Simulation summary

| Formula | Symmetry | Case | Theory | Remark | Result | lab value |
|---|---|---|---|---|---|---|
| rock salt BP | - | - | DFT (r2SCAN) | - | enthalpy of formation 0.73 eV atom⁻¹ | BP (phase not stated): formation enthalpy = -27.6 kcal/mol (298 K, crystalline, fluorine bomb calorimetry) |
| B4 Co3 La1 O12 | R32, rhombohedral | (0001) biaxial strain, ε = +2% | hybrid DFT (HSE06) | - | computed bandgap 3.71 eV | - |
| Hf1 Mg2 O6 Ti1 | R3, rhombohedral | - | DFT-PBEsol | - | enthalpy of formation -3.18 eV atom⁻¹ | - |
| Ca2 F1 N1 | P-3m1, trigonal | - | SevenNet-0+D3(BJ) (machine-learned potential) | - | elastic constant C44 6.73 GPa | - |
| Cl1 In1 Te1 | P63mc, hexagonal | - | PBE+D3(BJ) | - | hole effective mass (harmonic mean over directions) 0.368 m0 | - |
| C1 Ge2 Pb1 | P3m1, trigonal | under 1 GPa pressure | DFT (LDA) | - | computed bandgap 0.00 eV | - |
| Ga1 N1 | - | under uniaxial strain of +2% in the [1-100] direction, other dimensions fixed | DFT-PBE | - | average nearest-neighbor distance ⟨d_NN⟩ 1.980 angstrom; shortest N–X distance (X in the first shell) 1.980 angstrom; longest center-to-vertex distance in the N coordination polyhedron 1.988 angstrom | - |
| Ga2 In1 P3 | P3m1, trigonal | - | WC | - | hole effective mass (harmonic mean over directions) 0.191 m0 | - |
| C1 Pb2 Si1 | Pmm2, orthorhombic | under uniaxial strain of -3.6% in the [001] direction | optB88-vdW | - | electronic density of states near the Fermi level (within about 0.2 eV) 0.352 states/eV per atom; average Fermi velocity 8.855 10⁵ m/s | - |
| Ba1 Ge1 Mg1 | F-43m, cubic | - | DFT (r2SCAN) | without LO-TO splitting | maximum zone-center phonon frequency (no LO-TO splitting) 167 cm-1 | - |
| SnGeO2 | P4/nmm | - | HSE03 | - | computed bandgap 1.35 eV | - |
| O6 Sn2 Ti1 Zr1 | Fm-3m, cubic | constrained to the Pb2ZrTiO6 lattice | hybrid DFT (HSE06) | - | computed bandgap 2.71 eV | - |
| ordered ZnSe0.5Te0.5 | P3m1, trigonal | - | PET-OMat-S+D3(BJ) (machine-learned potential) | - | bulk modulus K 54 GPa | - |
| As2 Ca1 Cd2 | P-3m1, trigonal | (0001) biaxial strain, ε = -1.5% | DFT (r2SCAN) | - | lowest optical phonon frequency at Γ (imaginary shown as negative) 65.24 cm-1 | - |
| Al1 Ga2 N3 | R3, rhombohedral | - | SevenNet-l3i5 (machine-learned potential) | - | enthalpy of formation -0.82 eV atom⁻¹ | - |
| Hf1 O6 Sr2 Ti1 | I4/m, tetragonal | - | SevenNet-l3i5 (machine-learned potential) | without LO-TO splitting | maximum zone-center phonon frequency (no LO-TO splitting) 797 cm-1 | - |